First-principles data

Formula; Space group; System; Theory; Result
RbLaAsCl; #160; -0.5% equibiaxial strain in (0001); SevenNet-0 (machine-learned potential); "total energy per atom referenced to zero strain 0.358 meV per atom; average in-plane normal stress (+ tensile, − compressive) -0.338 GPa"
CdAlS2Cl; #10; -; PBEsol+D3(BJ); cell volume per atom 21.4 Å³ per atom